First-principles data

bare Ru(0001) vs. hydroxylated m-ZrO2(-111), σ(μ-OH) = 4.5 nm⁻², initial uptake of bis(ethylcyclopentadienyl)ruthenium after the inhibitor aniline (100 Pa; a layer with a one-molecule gap in each cell wherever it stays), at 10 Pa precursor / transition-state theory on r2SCAN+rVV10 (no better than guessing on published processes) (remark: this method missed its lab check on sticking probabilities; first steps on ideal surfaces, not a film's selectivity; this approach missed its lab check on selectivity; uptake on Ru(0001) may be too high) / log10 of the uptake rate on Ru(0001) over that on ZrO2 (150 °C) 20.4